First-principles data

Crystal & Space group & Case & Method & Remark & Result \\
\hline
diamond cubic Si & Fd-3m & Te on Si's site next to interstitial C, net spin 1 μB at charge +1 and 0 μB at charge 0 & r2SCAN meta-GGA & such values missed their lab check & free-to-bound emission linewidth at 0 K (electron capture in charge state +1) 0.10 eV; 0 K emission peak width (FWHM) for capture of a VBM hole by the 0 charge state 0.11 eV \\
MoS2 & - & recoiling S atom, 2H polytype, bonded to 3 Mo, 150-atom cell at 0 K, at r2SCAN+rVV10's lattice, kicked about 3° off the line of one of its bonds, towards that neighbour, 3° from pointing at a bonded neighbour, 47° from the c axis, on a line that passes 0.1 Å from the Mo atom 2.4 Å ahead, one trajectory after a recoil of 24.8 eV & PBEsol on r2SCAN geometries & not checked against measurements & stored defect energy after relaxation 5.59 eV \\
bare monoclinic HfO2(-111) & - & one impact of a neutral 25 eV N atom, incident along the normal, on a line that passes 0.80 Å from O 1.2 Å below the top and 1.59 Å from Hf 1.2 Å below the top, slab at 0 K & r2SCAN molecular dynamics & the total energy wasn't well conserved; one trajectory, not a mean & largest recoil energy imparted to any one oxygen atom of the target 7.41 eV; largest recoil energy imparted to any one hafnium atom of the target 1.48 eV \\
amorphous InGaZnO$_4$ with an amorphous HfO$_2$ overlayer & - & Hf atom (bonded to 8 O at 1.99 to 2.49 Å; 2.0 Å from the defect's centre; 5.3 Å into the amorphous HfO2 from the interface) at an O vacancy (charge +2; 3.7 Å into the amorphous HfO2 from the interface) in a stack & r2SCAN ΔSCF on HSE06 geometries & atoms' shifts narrowly missed their lab check; one small model of the interface; includes a wider rearrangement of the stack; the frozen core made Hf's shifts 21% too large in test molecules & defect-induced shift in the Hf 4f binding energy of the same atom 0.67 eV \\
LiF(100) & - & ligand transfer F* + SiCl3(CH3) → Cl* + SiFCl2(CH3), which hands Cl to a top Li atom (originally bonded to 5 F), 1.18 nm² cell & transition-state theory on HSE06-D3(BJ)//r2SCAN+rVV10 & r2SCAN+rVV10 missed its lab check on barriers; a lower path may exist; the products lie above the transition state & log10 r (r in s⁻¹ per free site) from the gas phase at 1 Torr, 150 °C -3.3; log10 r (r in s⁻¹ per free site) from the gas phase at 1 Torr, 250 °C -2.4; log10 r (r in s⁻¹ per free site) from the gas phase at 1 Torr, 350 °C -1.8; lg(k/s⁻¹) at 150 °C, reactant already adsorbed 1.2; lg(k/s⁻¹) at 250 °C, reactant already adsorbed 3.3; lg(k/s⁻¹) at 350 °C, reactant already adsorbed 4.8 \\
gaseous Sn(CH3S)Cl3 & - & - & ωB97X-D3(BJ) & - & permanent electric dipole moment (μ) 2.65 D \\
amorphous GaZnO_x (Ga/Zn = 2/1) & - & Ga atom (neighbours O at 1.83, 1.84, 1.88 and 1.92 Å; nearest metal Ga at 3.09 Å; 2.63 Å from the defect) at an O vacancy (charge +2; the missing O was bonded to 2 Ga and 1 Zn; nearest metals Ga at 2.3 Å, Ga at 2.5 Å, Ga at 2.6 Å, Zn at 3.1 Å and Ga at 3.4 Å) & r2SCAN meta-GGA & such values missed their lab check; a learned potential made the glass & quadrupole interaction constant C_Q of the ⁷¹Ga nucleus -18.6 MHz; quadrupolar asymmetry parameter η$_Q$ 0.26 \\
bare (111) slab of bixbyite-phase Y$_2$O$_3$ & - & F atom (in C5HF6O2; bonded to C; one of 5 alike) of reacted hexafluoroacetylacetone (enol) (split into C5HF6O2 (on Y) and H (on O)), areal coverage of 0.52 per square nanometer & PBEsol ΔSCF on r2SCAN+rVV10 geometries & its lab check passed, but had no case like this; other products may be lower & E$_B$(F 1s) (adsorbate-free surface E$_{vac}$ = 0, calibrated to one experimental line) 694.04 eV \\
Zn_2 on clean rutile TiO$_2$(110) & - & lowest-lying isomer found, unreacted with the support & HSE06+D3(BJ)//r2SCAN+rVV10 & the same calculation in r2SCAN+rVV10 missed its lab check; depends on the slab's thickness & average adatom–adatom binding energy per atom of the cluster, isolated-adatom reference (positive = attractive) 0.22 eV; E$_{detach}$ (one atom to an isolated adatom) 0.44 eV; mean adsorption energy per atom relative to free atoms (positive = exothermic) 0.54 eV \\
amorphous InGa$_3$Zn$_2$O$_8$ with an amorphous HfO$_2$ overlayer & - & O atom (bonded to 3 Hf at 2.00 to 2.14 Å; 2.7 Å from the defect's centre; 5.0 Å into the amorphous HfO2 from the interface) at interstitial H (charge +1; 5.7 Å into the amorphous HfO2 from the interface) in a stack & r2SCAN ΔSCF on HSE06 geometries & atoms' shifts narrowly missed their lab check; one small model of the interface; includes a wider rearrangement of the stack & defect-induced shift in the O 1s binding energy of the same atom 0.39 eV \\
HfZrO4 & Pc & N on O's site, on the O site with 2 Hf + 2 Zr neighbours at a mean 2.19 Å, and after taking an electron on the O site with 2 Hf + 2 Zr neighbours at a mean 2.19 Å, net spin 0 μB at charge +5 and 1 μB at charge +4, in a metastable form at charge +4 & DD-r2SCAN & it has rearranged away from the named sites; one charge is never the lowest (negative U); an unsure charge correction; the carrier changes its orbital on the way; a lower structure may be missing; the host also self-traps holes; such barriers missed their lab check, and real ones can be far lower & ΔE$_b$ for hole capture, q = +4 (classical, from potential energy curves along the configuration coordinate) 2.28 eV; Marcus activation energy for hole capture by the defect in charge state +4 1.54 eV \\
amorphous In-Ga oxide (In:Ga = 1:2) & - & O atom (neighbours Ga at 1.86 Å (which has 4 O), Ga at 1.88 Å (4 O), In at 2.10 Å (6 O); 2.23 Å from the defect) at an O vacancy (charge 0; the missing O was bonded to 3 In and 1 Ga; nearest metals In at 1.7 Å, Ga at 2.1 Å, In at 2.3 Å, In at 2.4 Å and Ga at 3.0 Å) & LAK with a full core hole on r2SCAN geometries & such values missed their lab check; a learned potential made the glass & E$_{onset}$(with defect) − E$_{onset}$(without defect) for the same atom's O K-edge absorption -0.29 eV; O K-edge absorption centroid shift relative to the same atom without the defect -0.01 eV \\
3C-SiC(001)-2×1 with H on all other surface sites & - & reaction H(g) + CH3* → CH4(g) (abstraction by a radical) at a surface Si atom, co-adsorbed H on an adjacent Si, slab supercell with 1.52 nm² surface area per side & HSE06-D3(BJ)//r2SCAN+rVV10 & r2SCAN+rVV10 missed its lab check on barriers; a higher saddle may lie on the way & transition-state energy relative to the separated reactants 0.82 eV; activation energy of the reverse reaction starting from the adsorbed products 2.03 eV \\
tantalum carbide (TaC) & Fm$\bar{3}$m, cubic & iodine interstitial defect ($\mathrm{I_{i}}$), minimum-energy configuration, I_C plus kicked-out C, I coordination 6 Ta + 12 C, off-lattice host C, I2(g) as the I reservoir & r2SCAN meta-GGA & not checked against measurements; the small cell strains the interstitial, raising its energy & energy of solution ΔE$_{sol}$ (ZPE not included) 14.22 eV; E$_{sol}$ (with ZPE) 14.25 eV \\
monoclinic ZrO2 & P21/c & C on O's site, on the O site with 4 Zr neighbours at a mean 2.21 Å, net spin 0 μB at charge 0 and 1 μB at charge -1, in a metastable form at charge 0 & HSE06 hybrid DFT & one charge is never the lowest (negative U); a lower electronic state was found; one vibration describes it poorly; from an extrapolated curve; such values missed their lab check & Huang–Rhys S of the final charge state -1 after a vertical transition at the geometry of charge state 0 98 \\
adsorbate-free Pd (111) facet & - & O atom (bonded to H and C; donating an H bond to O) of intact adsorbed hexafluoroacetylacetone (enol), areal coverage of 0.95 per square nanometer & r2SCAN ΔSCF on r2SCAN+rVV10 geometries & its lab check passed, but had no case like this & O 1s core-level binding energy (CLBE, Fermi-level reference, aligned to one measured peak) 532.18 eV \\
amorphous In-Ga-Zn oxide (In:Ga:Zn = 1:3:6) & - & Ga atom (bonded to 4 O; 3.25 Å from the defect) at an O vacancy (charge +2; the missing O was bonded to 2 Ga and 2 Zn; nearest metals Zn at 2.1 Å, Ga at 2.5 Å, Zn at 2.5 Å, Ga at 3.3 Å and Ga at 3.3 Å) & LAK on r2SCAN geometries & such values missed their lab check; a learned potential made the glass; includes a lasting rearrangement of the glass & quadrupole interaction constant C_Q of the ⁷¹Ga nucleus -15.6 MHz \\
V_O near the a-Hf$_{0.5}$Zr$_{0.5}$O$_2$/a-SiO$_2$ interface & - & 1.9 Å into the amorphous SiO2 from interface 1, total charge 0, reaction: Si-Si + H2 → Si-H + H-Si & r2SCAN + harmonic transition-state theory & one path at one site in one model; may include a change elsewhere in the stack; only H's modes are counted; no tunnelling; not checked against measurements & forward-rate isotope ratio, H over D, at T = 125 °C 1.9; forward-rate isotope ratio, H over D, at T = 400 °C 2.0; KIE (k$_H$/k$_D$) of the reverse reaction at 125 °C 3.1; KIE (k$_H$/k$_D$) of the reverse reaction at 400 °C 2.1 \\
rupture of the Si–O linkage of Si(OH)F$_2$-OH by HF acting together with H$_3$O⁺ in water & - & extra explicit H2O: 3, etchant: 1 mol/L, preassociated, mechanism: associative & PBE0-D3(BJ)/SMD//B3LYP-D4 & this method missed its lab check & free energy of the product complex with respect to the isolated reactants at 25 °C 10.5 kJ/mol \\
SrZrO$_3$ (perovskite, 8 f.u. cell, 1 Cd in place of Sr) & - & zero stress, Pm, pseudocubic a ≤ b ≤ c & DFT (PBEsol) & not checked against measurements & cell length a 4.067 Å; lattice parameter b 4.076 Å; unit-cell dimension c 4.082 Å; cell volume divided by the number of formula units 67.66 Å3; ⟨B–X–B⟩ angle (B = octahedral cation, X = bridging anion) 153.1 °; largest absolute difference between a cell angle and 90° 0.5 ° \\
SiCN etching in water (cluster Si(CH$_3$)$_3$-NHSiH$_3$, Si-N bond broken by 2 HF) & - & extra explicit H2O: 3, etchant: 1 mol/L, preassociated, mechanism: associative & ωB97M-V/SMD//B3LYP-D4 & this method missed its lab check; ωB97M-V's Si-N barriers are far below those from measured etch rates & in vacuo electronic energy contribution to the free energy of activation at 25 °C 11.3 kJ/mol; continuum solvation contribution to ΔG‡ at 25 °C -40.7 kJ/mol; ΔZPE‡ at 25 °C 10.1 kJ/mol; thermal enthalpy correction to ΔG‡ (excluding ZPE) at 25 °C 2.8 kJ/mol; activation entropy term −TΔS‡ at 25 °C 48.1 kJ/mol \\
MgZnO$_2$:Sn (space group Pmc2₁) with Sn substituting 12.5% of Mg, [Sn_Mg] = 2.6×10²¹ cm⁻³ & - & ordered-alloy model without spin-orbit coupling, periodic arrangement of neutral dopant atoms, undoped bulk r2SCAN cell dimensions & r2SCAN meta-GGA & not checked against measurements; the host is distorted throughout the cell; one dopant per cell can't show mixed charge states & number of delocalized host-band carriers per dopant atom 0.00 \\
SiO$_2$(101) (α-cristobalite, 4.9 single silanols/nm²) & - & band of the O-H stretch of weakly hydrogen-bonded OH bonded to Ru and Si (one mode per cell) at the reacting site after the step Ru(chd)(CO)3 → Ru(chd)(CO)2* + CO (chd = 1,3-cyclohexadiene), slab model with a cell area of 1.6 nm² & r2SCAN+rVV10 & not checked against measurements; the product may have lower forms & surface-normal component of the infrared intensity per cell 0.9 km/mol \\
amorphous indium gallium zinc oxide with an atomic ratio of In:Ga:Zn = 10:1:1 & - & O atom (bonded to 3 In and 1 Zn; 2.80 Å from the defect) at an O vacancy holding one H (charge -1; as H on metal; the missing O was bonded to 4 In; nearest metals In at 2.0 Å, In at 2.5 Å, In at 2.5 Å, Ga at 2.7 Å and In at 3.2 Å) & LAK on r2SCAN geometries & such values missed their lab check; a learned potential made the glass; it may ionize in a larger cell; metals trap two of the electrons, and in HSE06 such forms are almost never as stable as charge +1; includes a lasting rearrangement of the glass & ¹⁷O NMR quadrupolar coupling parameter C_Q -2.77 MHz \\